Calculated properties

Si(111) surface with all other surface sites capped by H, reaction Ge2H6(g) → Ge2H5* + H* (dissociative adsorption) at two neighbouring top atoms (bare Si and bare Si), periodic surface cell, 1.15 nm²
functional: rev-vdW-DF2//r²SCAN+rVV10
remark: r2SCAN+rVV10 missed its lab check on barriers
activation barrier relative to the adsorbed state: 0.09 eV
saddle-point energy relative to the separated reactants: -0.52 eV
ΔE‡_rev: 2.24 eV

ZnInGaO₄ (R3m, no. 160), Ca-on-Ga substitution, ordered model, q = -1, n_def = 1×10²⁰ cm⁻³, without phonon-carrier scattering
functional: PBEsol (partly with r²SCAN force constants) + T-matrix and Boltzmann transport
remark: the same calculation in r2SCAN missed its lab check on dopants that give free carriers; the defect's scattering is probably a little low; the real, disordered material conducts heat much less well
average phonon-defect scattering rate at 0.5 THz due to force-constant changes only: 0.0089 ns⁻¹
average phonon-defect scattering rate at 1 THz due to force-constant changes only: 0.15 ns⁻¹
average phonon-defect scattering rate at 1.5 THz due to force-constant changes only: 0.90 ns⁻¹
average phonon-defect scattering rate at 2 THz due to force-constant changes only: 10 ns⁻¹
average phonon-defect scattering rate at 3 THz due to force-constant changes only: 44 ns⁻¹
average phonon-defect scattering rate at 4 THz due to force-constant changes only: 54 ns⁻¹